First-principles data

According to r2SCAN+rVV10, a gain peak (mostly the antisymmetric C-H stretch of CH2 bonded to two C) in the infrared difference spectrum (after less before, reacting groups only, field normal to the surface, 20 cm-1 line width) of the step O-H* + SiMe3(NC4H8) → O-SiMe2(NC4H8)* + CH4 on α-cristobalite SiO2(101) with 4.9 single silanols per nm² (1.6 nm² cell) (remark: such values missed their lab check in r2SCAN+rVV10; the product may have lower forms) has a harmonic wavenumber of 3108 cm-1.